Computed values

When the (Sc_Hf–C_O) defect complex in m-hafnium oxide (charge +2, spin 1/2, on the O site with 3 Hf at a mean 2.08 Å, about C1 symmetry, nucleus: Hf with 6 O at 2.07 to 2.20 Å and 1 C at 2.29 Å, 2.29 Å from the atom with the most spin) is calculated with HSE06 (remark: the isotropic part lacks core polarization), the principal ¹⁷⁷Hf hyperfine value (smallest in size) is 23.0 MHz, the principal ¹⁷⁷Hf hyperfine value (middle in size) is 28.9 MHz and the principal ¹⁷⁷Hf hyperfine value (largest in size) is 61.6 MHz.